half-Heusler TiPtGe in #216; hybrid DFT (HSE06); computed minimum vertical band gap: 2.591 eV
In2AlSb3 in I-4m2; rev-vdW-DF2 (remark: doubtful: the gap is so narrow that the bands may be crossed or inverted); computed minimum vertical band gap: 0.018 eV